Calculated properties

Crystal  System  Theory  Remark  Ionization potential [eV]
BiSb₂ScTe₆  neutral missing tellurium atom (site 4 of 6) in a sheet, calculated in a cell of 20 atoms  r2SCAN  doubtful  4.81